DFT results

crystal, space group, case, functional, remark, surface energy [J m⁻²]
Cd5SeTe4(11-20) surface, "R3m, #160", -, r2SCAN+rVV10, -, 0.37
TiCr2Ni9, I4/mmm, (001) surface, r2SCAN, -, 2.68
As2O8Sr3(11-20) surface, "R-3m, #166", -, r2SCAN+rVV10, -, 0.96
Ag2S3Si(100) surface, "P21/c, #14", -, r2SCAN, perhaps lowered by a distortion, 0.30
Hg4S3Te(010) surface, "Pmn21, #31", -, r2SCAN+rVV10, -, 0.27
rock-salt BaO, Fm-3m, (100) surface, r2SCAN+rVV10, -, 0.53
CdCsNdTe3(130) surface, "Cmcm, #63", -, r2SCAN+rVV10, -, 0.37
Sc2Se2Te(011) surface, "Immm, #71", -, r2SCAN, -, 0.32